Calculated properties

theta-phase CuAl$_{2}$, (101)[010] symmetric tilt GB, Sn on Al site, one solute atom per 0.92 nm² / DFT-r2SCAN (remark: not checked against measurements; a lower structure of the clean boundary exists) / segregation energy at the most stable site, relative to a substitutional site in bulk CuAl$_{2}$ (negative = favorable segregation) -0.38 eV